Simulation summary

We ran r2SCAN meta-GGA on the rhenium ruthenium aluminum silicide Re8RuAl2Si3 [P4mm] and found that its magnetic moment is 0.00 μB/atom.